Calculated properties

gaseous CBrI3, name: bromotriiodomethane; PBE0-D3(BJ)//ωB97X-D3(BJ); IE_v 8.77 eV
reaction Ru(tmm)(CO)3* → Ru(tmm)(CO)2* + CO* on Ru(0001) precovered with 10.1 O per nm², 1.59 nm² cell, tmm: trimethylenemethane; harmonic transition-state theory on RPBE//rev-vdW-DF2 (remark: may be too fast, as any rise to the separated fragments isn't counted; the reactant is unbound in this method, so this means little); log10 of the forward rate constant in s⁻¹ at 200 °C 8.9; log10 of the forward rate constant in s⁻¹ at 300 °C 9.6; log10 of the forward rate constant in s⁻¹ at 400 °C 10.0
BN* → B* + N* on Si-terminated tetragonal MoSi₂(112); harmonic transition-state theory on rev-vdW-DF2 (remark: this method missed its lab check on barriers; the surface itself rearranges; an adsorbed atom has sunk below the surface); log10(k_rev/s⁻¹) at 300 °C, per site at unit coverages 0.1
single Ge-for-Sc substitution 0.2 Å under the mixed Al–Sc termination of Al₃Sc(111); rev-vdW-DF2; Δz of Ge from the topmost clean-surface atoms (positive outward) 0.02 Å; distance of Ge from the ideal lattice position 0.58 Å; nearest-neighbor Ge–Al distance 2.63 Å; Bader net atomic charge Q(Ge) -1.01 e; Δr_max (host atoms) 0.19 Å
180° polarization domain wall on the (010) plane of orthorhombic ZrO₂ (space group No. 29, Pca2_1), with the tetragonal pattern reversed and the polar layers shifted by half a cell, strained across the polar axis by 0% along a and +1.5% along b; LDA on r2SCAN+rVV10 geometries (remark: not checked against measurements; the cell's two walls differ); DW energy 298.7 mJ/m²; Eb for whole-wall migration by one step, oxygen staying within its cation tetrahedron 297.4 mJ/m²
a-InGaZnO (In:Ga:Zn = 4:2:3), O atom (bonded to 2 In and 2 Zn; 3.85 Å from the defect) at an O vacancy (charge 0; the missing O was bonded to 2 In and 2 Ga; nearest metals Ga at 1.5 Å, Ga at 1.9 Å, In at 2.4 Å, In at 2.5 Å and Zn at 3.5 Å); r²SCAN (remark: not checked against measurements; a learned potential made the glass; it may ionize in a larger cell; with the core hole its sign may differ); initial-state O 1s core-level binding energy shift relative to the O average in the defect-free film -0.05 eV; initial-state contribution to the O 1s binding energy shift, referenced to the same atom with no defect present -0.08 eV
fluorine incorporated interstitially at the coincidence phase boundary between (110)-oriented tetragonal WSi₂ and Si-terminated, (111)-oriented cubic (3C) SiC, most stable solute position, Γ = 1/0.71 atoms/nm², 4:9 interface supercell, twisted by 0.2°, SiC lattice strained -1.7% and -2.5%; r²SCAN (remark: an idealized interface, with no sites tried inside the SiC); distance between the fluorine solute and its closest silicon neighbor 1.73 Å; distance between the fluorine solute and its closest tungsten neighbor 2.35 Å; Bader charge of the F solute -0.99 e; volume of the Voronoi polyhedron around the F solute 12.1 Å^3
a-InGaZnO (In:Ga:Zn = 1:1:4), Zn atom (bonded to 4 O; 2.71 Å from the defect) at an O vacancy holding one H (charge -1; as H on metal; the missing O was bonded to 4 Zn; nearest metals Zn at 1.5 Å, Zn at 1.7 Å, In at 2.1 Å, Zn at 2.7 Å and Zn at 3.3 Å); LAK on r2SCAN geometries (remark: such values missed their lab check; a learned potential made the glass; it may ionize in a larger cell; metals trap two of the electrons, and in HSE06 such forms are almost never as stable as charge +1); C_Q(⁶⁷Zn) 28.5 MHz
Si₀.₅Ge₀.₅(100) (2×1) reconstruction with one Cl on each atom of the dimers, etch step (*Ge)(*Si)SiCl2 → the surface without it + SiCl2(g) (SiCl2 leaving; once the site has reacted with 1 Cl2), simulation cell with a 1.22 nm² cross-section parallel to the surface; HSE06-D3(BJ)//r2SCAN+rVV10 with a ωB97M-V cluster correction (remark: not checked against measurements; includes the strain of a crowded layer; one random arrangement of the alloy); surface reaction energy before product desorption 1.63 eV
clean tungsten (110) surface, reaction HfCl4 → HfCl3* + Cl* at a full inhibitor layer of 1-hexene (bound by BuCHCH2 → C6H11* + ½ H2; 3.4 per nm²), less one molecule per cell,, surface cell area 1.48 nm², p = 10 Pa; transition-state theory on r2SCAN+rVV10 (remark: not checked against measurements; from a constrained structure, not a true saddle; the inhibitors move aside, over an unknown barrier; the product can fall back, so it assumes a further step that takes 1 s; the top may be a constrained point on the way into the layer; with estimated vibrations); log10 of the site-normalised net rate (s⁻¹) at 150 °C, parallel reactions not considered 3.2; log10 of the site-normalised net rate (s⁻¹) at 250 °C, parallel reactions not considered -0.1; log10 of the site-normalised net rate (s⁻¹) at 350 °C, parallel reactions not considered -2.3
clean (100)-oriented TiN surface, reaction OctSH → C8H17S* + H* (by S-H scission, on the surface's metal atoms; OctSH = 1-octanethiol), cell footprint 1.78 nm²; rev-vdW-DF2//r2SCAN+rVV10 (remark: not checked against measurements); adsorbed-product state energy with respect to the isolated reactants (with annealing of the surface) -1.50 eV
the gas-phase oxidative addition PtCl2(CO) + H2 → PtH2Cl2(CO); transition-state theory with Eckart tunneling on CCSD(T)//ωB97X-D3(BJ) (remark: the same calculation in ωB97M-V missed its lab check on rates; overstated, as the saddle lies below the reactants; may be far slower at low pressure; its basis overbinds saddles with such heavy atoms, so the barrier is probably too low); log₁₀ of the rate coefficient in cm³ molecule⁻¹ s⁻¹ at 100 °C in the high-pressure limit -10.2; log₁₀ of the rate coefficient in cm³ molecule⁻¹ s⁻¹ at 200 °C in the high-pressure limit -10.4; log₁₀ of the rate coefficient in cm³ molecule⁻¹ s⁻¹ at 300 °C in the high-pressure limit -10.6; log₁₀ of the rate coefficient in cm³ molecule⁻¹ s⁻¹ at 400 °C in the high-pressure limit -10.7
clean (010) face of orthorhombic NiSi (Pnma, shortest axis b), surface Si atom (bonded to Si and 3 Ni, and to 2 O of the adsorbate; 0.6 Å above the adsorbate-free surface's top heavy atom) beside reacted RuO4 (split into O3Ru (on Ni and Si) and O (on Si)), adsorption density 0.89 nm⁻²; PBEsol ΔSCF on r2SCAN+rVV10 geometries (remark: its lab check passed, but had no case like this; the thin slab distorts; the surface is metastable, as it has a lower form; other products may be lower); Si 2p3/2 BE (vs. EF, one-point calibration to experiment) 100.83 eV; Si 2p3/2 BE shift from the substrate signal 1.07 eV
In-Ga-O in the amorphous phase (In:Ga at. ratio 3:1), O atom (neighbours Ga at 1.92 Å (which has 5 O), In at 2.08 Å (5 O), In at 2.11 Å (5 O)), no defects, quench #1, broadening = 1 eV, energy calibrated to expt. ZnO peak; LAK with a full core hole on r2SCAN geometries (remark: not checked against measurements; a learned potential made the glass); O K-edge absorption intensity at the top of peak 1 of 4 (as a cross section) 0.89 Mb; O K-edge absorption cross section at the 2nd of 4 peaks 0.68 Mb; O K-edge XAS peak height (absolute cross section, 3rd of 4 peaks) 0.87 Mb; O K-edge NEXAFS peak height (absolute cross section, 4th of 4 peaks) 0.55 Mb
gas-phase RuOBr₂ fragmenting into RuOBr and atomic bromine; B2GP-PLYP-D3(BJ)//ωB97X-D3(BJ) (remark: not checked against measurements; a ground state's spin is unsure); bond dissociation energy (BDE) at 0 K 3.31 eV
gaseous Si(SiH3)Cl3, name: trichloro(silyl)silane; r2SCAN-D4//ωB97X-D3(BJ) (remark: not checked against measurements); adiabatic electron affinity (AEA) 0.77 eV; anion VDE 2.81 eV